evGW0@PBEsol predicts that AuRbS in Cmcm (on the lattice of KAuS) has a computed electronic band gap of 3.16 eV.